compound & space group & theory & D(E) averaged from about 0.2 eV below to about 0.2 eV above E_F [states/eV per atom] & ⟨v_F⟩ [10⁵ m/s] \\
\hline
MgHf2Ti & P4/mmm & LAK & 0.959 & 2.370 \\